Computed values

| formula | case | method | remark | result |
|---|---|---|---|---|
| amorphous Al2O3 with 7.2 F per nm² | reaction F* + HfCl4 → Cl* + HfFCl3 at a full inhibitor layer of aniline (bound by aniline → aniline*; 0.9 per nm²), 1.11 nm² cell, gas at 10 Pa | transition-state theory on optB88-vdW//r²SCAN+rVV10 | not checked against measurements; in the adsorbed product the ligand only bridges to the surface; one patch of a glass that a learned potential made; the slab has a lower form; with estimated vibrations | log10 of the reverse rate constant in s⁻¹ (250 °C) 10.3; Arrhenius activation energy of desorption of the gaseous product (250 °C) 1.18 eV; log10 of the rate constant of desorption of the gaseous product in s⁻¹ (250 °C) 6.3 |
| hydroxylated hexagonal La₂O₃(0001) (10.0 OH/nm²) | reaction [C4H9S]* + MoCl5 → Cl* + [C4H9S]MoCl4 at a full inhibitor layer of butanethiol (bound by BuSH + OH* → C4H9S* + H2O; 5.8 per nm²), 1.20 nm² cell, gas at 10 Pa | transition-state theory on HSE06-D3(BJ)//r²SCAN+rVV10 | not checked against measurements; a higher saddle may lie on the way; an unconfirmed saddle; its electronic state is in doubt; other bonds change too; the slab has a lower form; the surface has many forms, and lower ones may exist; with estimated vibrations | log10 of the reverse rate constant in s⁻¹ (400 °C) -12.9 |